Computed values

PET-OMAD-S (machine-learned potential) gives the Sn_Si defect (site 2 of 3) in Y2RuIr3Si4 (space group No. 115) (1 in 16) a substitution energy E_sub of 1.51 eV.